Mg at the Σ5 [001] symmetric tilt grain boundary with (310) boundary plane in fcc Ir, substitutional at Ir site, 4.28 solute atoms/nm² by PBEsol + Landauer transport (remark: the same calculation in r2SCAN missed its lab check on pure metals' clean boundaries; the solute changed the boundary's structure; may not be converged) => additional specific resistance due to the solute -0.061 fΩ m², resistance-area product 0.723 fΩ m², mean probability of electron backscattering at the interface 59.8 %, areal Landauer conductance 0.8270 ×10¹⁵ S/m²
C segregated to the Σ17 (530)[001] symmetrical tilt grain boundary in body-centered cubic W, at interstitial sites, 3.42 atoms nm⁻² of solute by PBEsol+SOC + Landauer transport (remark: the same calculation in r2SCAN missed its lab check on pure metals' clean boundaries; the solute changed the boundary's structure; may not be converged) => additional specific resistance due to the solute -0.21 fΩ m², resistance-area product 1.42 fΩ m², mean probability of electron backscattering at the interface 52.6 %, areal Landauer conductance 0.3709 ×10¹⁵ S/m²
N in the core of the Σ13 (510)[001] STGB in FCC Cu, at interstitial sites, 1.02 atoms nm⁻² of solute by PBEsol + Landauer transport (remark: the same calculation in r2SCAN missed its lab check on pure metals' clean boundaries; may not be converged) => additional specific resistance due to the solute 0.151 fΩ m², resistance-area product 0.263 fΩ m², mean probability of electron backscattering at the interface 22.9 %, areal Landauer conductance 0.8727 ×10¹⁵ S/m²
H at the Σ5 [001] symmetric tilt grain boundary with (210) boundary plane in fcc Al, at interstitial sites, 5.61 atoms nm⁻² of solute by LAK + Landauer transport (remark: the same calculation in r2SCAN missed its lab check on pure metals' clean boundaries; the solute changed the boundary's structure; may not be converged) => additional specific resistance due to the solute 0.153 fΩ m², resistance-area product 0.603 fΩ m², mean probability of electron backscattering at the interface 45.5 %, areal Landauer conductance 0.7550 ×10¹⁵ S/m²
Sc at the Σ11 (332)[1-10] symmetric tilt grain boundary in bcc Mo, substituting for Mo, 1.07 solute atoms per nm² by PBEsol + Landauer transport (remark: the same calculation in r2SCAN missed its lab check on pure metals' clean boundaries; may not be converged) => additional specific resistance due to the solute -0.023 fΩ m², resistance-area product 0.862 fΩ m², mean probability of electron backscattering at the interface 51.8 %, areal Landauer conductance 0.6010 ×10¹⁵ S/m²
Cu solute at the fcc Rh Σ3 (112)[1-10] STGB, substitutional at Rh site, 5.65 solute atoms/nm² by PBEsol + Landauer transport (remark: the same calculation in r2SCAN missed its lab check on pure metals' clean boundaries; may not be converged) => additional specific resistance due to the solute 0.079 fΩ m², resistance-area product 0.465 fΩ m², mean probability of electron backscattering at the interface 51.6 %, areal Landauer conductance 1.112 ×10¹⁵ S/m²
Ni_Sc substitutional defect at the Σ3 (112)/[1-10] symmetric tilt GB in L1₂ Al3Sc, boundary loaded with 0.61 solute atoms per nm² by r2SCAN + Landauer transport (remark: this method missed its lab check on pure metals' clean boundaries; may not be converged) => additional specific resistance due to the solute 0.12 fΩ m², resistance-area product 1.90 fΩ m², mean probability of electron backscattering at the interface 51.6 %, areal Landauer conductance 0.2718 ×10¹⁵ S/m²